DFT results

Task: estimate the HSE06 result for Hf on Al's site next to Hf on Al's site in alpha-Al2O3 [R-3c] (charge -1, spin 1/2, about Ci symmetry).
Answer: net spin on all the Al atoms 0.04 electrons, net spin on all the Hf atoms 0.63 electrons and net spin on all the O atoms 0.33 electrons

Q: What does DD-PBE0 on HSE06 geometries give for Be on Al's site next to a vacancy of Al in wurtzite AlN [P63mc] (charge -1, spin 3/2, about Cs symmetry) (remark: a state with opposed spins is lower; the ground state is unsure)?
A: The net spin on all the Al atoms is 0.02 electrons, the net spin on all the Be atoms is -0.01 electrons and the net spin on all the N atoms is 2.99 electrons.

Task: estimate the HSE06 result for the (Mg_In–Al_In) defect complex in bixbyite In2O3 (net charge 0, electron spin 1/2, host In sites with 6 bonds to O averaging 2.18 Å and 6 averaging 2.19 Å, symmetry close to C1) (remark: a lower, rearranged state exists).
Answer: net spin on all the Al atoms -0.01 electrons, net spin on all the In atoms -0.01 electrons, net spin on all the Mg atoms 0.00 electrons and net spin on all the O atoms 1.03 electrons